DFT results

According to DFT (r2SCAN), a (010) slab of monoclinic Cs2 F4 H2 Si1 in C2/m (slab thickness = 8.8 Å) has an EA of 1.32 eV.
According to HSE12, the (11-20) surface of CsCaSbCl6 in P312 (3.5 Å film) has an EA of 3.70 eV.
At the GAM level, a (110) slab of triclinic Cl6 Hg1 K2 Mn1 in P-1 (slab thickness = 14.4 Å) (remark: not the ground state) shows an EA of 4.10 eV.
According to EV93, a (11-20) slab of hexagonal As1 Be1 Li1 in P63mc (slab thickness = 7.7 Å) has an EA of 2.63 eV.